First-principles data

amorphous InGaZnO4 of low density (5.24 g/cm³), In atom (neighbours O at 2.12, 2.12, 2.15, 2.16 and 2.23 Å; nearest metal Zn at 3.19 Å; 3.91 Å from the defect) at an O vacancy holding one H (charge 0; as H on metal; the missing O was bonded to 1 In and 2 Zn; nearest metals Zn at 1.8 Å, In at 1.9 Å, Zn at 2.1 Å, Zn at 2.5 Å and Zn at 3.2 Å) / HSE06 on r2SCAN geometries (remark: a learned potential made the glass; this form is never the stable one in HSE06) / s-projected atomic spin population (PAW sphere): 0.002 electrons / p-projected spin density integrated over the atomic PAW sphere: 0.001 electrons / d component of the site-projected spin magnetisation (PAW sphere): 0.000 electrons